Simulation summary

## the gas-phase ligand exchange NbBr5 + SiH(CH3)3 → NbHBr4 + SiBr(CH3)3
ωB97M-V//ωB97X-D3(BJ) results
Eckart tunneling factor at the highest transition state (100 °C): 1
Eckart tunneling factor at the highest transition state (200 °C): 1
Eckart tunneling factor at the highest transition state (300 °C): 1
Eckart tunneling factor at the highest transition state (400 °C): 1

## gas-phase reaction W(OH)F5 + H2O → W(OH)2F4 + HF
ωB97M-V//ωB97X-D3(BJ) results
Eckart tunneling factor at the highest transition state (100 °C): 1.1
Eckart tunneling factor at the highest transition state (200 °C): 1.1
Eckart tunneling factor at the highest transition state (300 °C): 1
Eckart tunneling factor at the highest transition state (400 °C): 1

## gas-phase abstraction Pt(CH3)2(cod) + NH2 → Pt(cyclo[CH2CH2CHCHCH2CHCHCH])(CH3)2 + NH3, cod: 1,5-cyclooctadiene
ωB97M-V//ωB97X-D3(BJ) results
Eckart tunneling factor at the highest transition state (100 °C): 4.2
Eckart tunneling factor at the highest transition state (200 °C): 2.5
Eckart tunneling factor at the highest transition state (300 °C): 1.9
Eckart tunneling factor at the highest transition state (400 °C): 1.6

## gas-phase oxidative addition of HBr to Rh(CH2CHCH2)(CO)2 to form RhH(CH2CHCH2)Br(CO)2
ωB97M-V//ωB97X-D3(BJ) results
Eckart tunneling factor at the highest transition state (100 °C): 1
Eckart tunneling factor at the highest transition state (200 °C): 1
Eckart tunneling factor at the highest transition state (300 °C): 1
Eckart tunneling factor at the highest transition state (400 °C): 1